Formula & System & Theory & Remark & Result \\
\hline
amorphous In-Ga oxide (In:Ga = 2:1) & In atom (bonded to 6 O; 2.37 Å from the defect) at interstitial H (charge -1; as a hydroxyl; nearest metals In at 2.4 Å, In at 2.5 Å, In at 2.5 Å, In at 2.6 Å and Ga at 3.0 Å) & r²SCAN & such values missed their lab check, which had only other elements; a learned potential made the glass; metals trap two of the electrons, and in HSE06 such forms are almost never as stable as charge +1; includes a lasting rearrangement of the glass & ¹¹⁵In NQCC (C_Q) -193 MHz; η (EFG) 0.75 \\
amorphous indium zinc oxide with an atomic In:Zn ratio of 2:1 & In atom (bonded to 5 O at 2.08 to 2.19 Å), defect-free, melt-quenched sample 8 & LAK on r2SCAN geometries & such values missed their lab check, which had only other elements; a learned potential made the glass & ¹¹⁵In NQCC (C_Q) -159 MHz \\